{"formula": "N2Sn", "sg": "Pa-3", "case": "wavelength: 232", "xc": "HSE06 with independent particles", "absorption coefficient α at λ = 232 nm from the HSE06 band structure [per μm]": 38.06, "HSE06 high-frequency dielectric constant in the independent-particle approximation": 6.14}